SevenNet-l3i5 (machine-learned potential) gives W3P2N [P-62c] an isotropic shear modulus μ (Hill approximation) of 143.5 GPa, a VRH Young's modulus of 371.0 GPa, a maximum zone-centre phonon frequency ω_max of the modelled cell of 589.1 cm^-1, a Poisson's ratio from the Hill-averaged bulk and shear moduli of 0.293, an aggregate compressional wave velocity V_P of 5.975 km/s and an isotropic aggregate V_S of 3.234 km/s.
PET-OMat-S (machine-learned potential) gives Bi3KMgZn3 [#160] an isotropic shear modulus μ (Hill approximation) of 9.55 GPa, a VRH Young's modulus of 25.04 GPa, a maximum zone-centre phonon frequency ω_max of the modelled cell of 241.1 cm^-1, a Poisson's ratio from the Hill-averaged bulk and shear moduli of 0.311, an aggregate compressional wave velocity V_P of 2.410 km/s and an isotropic aggregate V_S of 1.263 km/s.